{"compound": "triclinic Al2Ga4AsP5", "space_group": "#1", "method": "GFN1-xTB (tight binding)", "isotropic shear modulus μ (Hill approximation) [GPa]": 36.68, "Young's modulus (Voigt–Reuss–Hill average) [GPa]": 92.84, "maximum zone-centre vibrational frequency of the computational cell [cm-1]": 386.8, "enthalpy of mixing ΔH_mix from the Cc end members Ga2AlP3 and Ga2AlAs3 [meV per atom]": -13.10, "Poisson's ratio (Voigt–Reuss–Hill average)": 0.266, "theoretical Vickers hardness (Hv, empirical model) [GPa]": 5.539}
{"compound": "monoclinic SnTi3Mg2O10", "space_group": "#8", "method": "LDA", "average distance from Ti to its 6 nearest neighbors [Å]": 1.964, "average distance from Sn to its 6 nearest neighbors [Å]": 2.044}
{"compound": "rhombohedral SnZnMgSiO6", "space_group": "#146", "method": "rigid-ion Morse (force field)", "K0 [GPa]": 154}
{"compound": "ZrTiSi2N4O2", "space_group": "P1", "method": "PBE", "directional harmonic mean hole mass ⟨1/mh*⟩⁻¹ [m_e]": 1.875}